[r²SCAN] amorphous In-Zn-O with In:Zn = 2:1, In atom (bonded to 5 O; 3.98 Å from the defect) at an O vacancy holding one H (charge +1; as H on metal; the missing O was bonded to 3 In and 1 Zn; nearest metals Zn at 2.0 Å, In at 2.1 Å, In at 2.2 Å, In at 2.8 Å and In at 3.5 Å) (remark: such values missed their lab check, which had only other elements; a learned potential made the glass; the sign means little, as η is near 1): ¹¹⁵In C_Q = -106 MHz, ηQ = 0.99